First-principles data

Within r²SCAN, Y2Ga2AlBAs6 (space group C2) (remark: doubtful: the cell and its end members may not have kept one structure) is found to have an YGaAlAs3–YGaBAs3 mixing energy (C2221 endmembers as reference) of -3.162 meV/atom.